Calculated properties

Formula  System  Functional  Remark  net Ni deposition per ALD cycle at 300 °C [atoms/nm²]  net Ni deposition per ALD cycle at 400 °C [atoms/nm²]
Ni deposition on the (111) face of Ni via thermal ALD half-cycles of Ni(acac)2 and Al(CH3)3  doses: 10 Pa for 2 s then 100 Pa for 10 s, with 5 s purges, acac: acetylacetonate  a mean-field microkinetic model on RPBE//rev-vdW-DF2 (worse than guessing on published processes)  this model missed its lab check; the model has no sink for the precursor's carbon, so any that stays limits growth; the cycles deposit an excess of the co-reactant's metal, with solid C favoured; the co-reactant alone keeps depositing its own metal  0.00  0.00